Calculated properties

crystal  symmetry  system  method  remark  substitution energy E_sub [eV]
Zr2Pt2AlBi  Fdd2  Au on the Pt site, on 1 of 8 sublattice sites  optB88-vdW  doubtful: it includes the strain energy of another functional's geometry  1.99